First-principles data

Compound, Space group, Method, Remark, Enthalpy of formation [eV per atom]
Ti3RhNi2, P4/mmm, r2SCAN+rVV10, -, -0.49
RbK3In4Pb2Sn2, I4mm, HSE06, -, -0.24
HfS2, Pbcn, HSE06, -, -1.61
CuAlSeS, Cm, MS-B86bl, -, -0.53
Sr4SSe3, P4/mmm, r²SCAN, -, -2.40
Ta2WNbP4, P-6m2, r²SCAN, -, -0.89
HfCu2, P6/mmm, rSCAN, -, -0.14
WTi3C4, I4/mmm, LDA, -, -0.77
PoCl, C2/m, r2SCAN+D3(BJ), -, -0.56
HfIn2Ga, I-4m2, r²SCAN, -, -0.18
Mg2Sb3As, C2, SCAN, -, -0.24
YTiRh2, P4/mmm, HSE06, -, -0.95
CsRbSn2O3, C2, MACE-MPA-0 (machine-learned potential), -, -1.54
SiTeS, Ima2, r2SCAN+D3(BJ), -, -0.41
ZrSi2C3, P3m1, PET-OMAD-S (machine-learned potential), -, -0.07
HfZrLi2, P4mm, r²SCAN, -, 0.10
NbZn2Mg, P4/mmm, SevenNet-l3i5 (machine-learned potential), -, -0.07
Ba2MgSb2, P-3m1, PBEsol, -, -0.67
Mg2PdNi, P4/mmm, TPSS, -, -0.37
CuS2Cl, C2221, SevenNet-0+D3(BJ) (machine-learned potential), -, -0.27
ZrRuSn, P-62m, AM05, doubtful: it includes the strain energy of another functional's geometry, -0.55
BaAlSn, P-6m2, HSE06, -, -0.53
Sr3Ca3As4P2, P-62m, HSE06, -, -1.19
NaLi3H4, Pm-3m, PBEsol, -, -0.34
IrPd3In4, P4/mmm, PBEsol+SOC, doubtful: it includes the strain energy of another functional's geometry, -0.39
BiNbO4, I41/a, r2SCAN+rVV10, -, -2.34
Lu6NbO12, R-3, HSE06, -, -3.38
Mg3Sc2Fe, P4/mmm, r²SCAN, -, -0.03
YCo2SiSb, I4mm, PBEsol, -, -0.66
HfZr2TaN4, P2/m, HSE06, -, -1.60
Ta2Se5, C2/c, r2SCAN+D3(BJ)-ATM, -, -0.66
MgAg2SiS4, P-42m, PBEsol, -, -0.64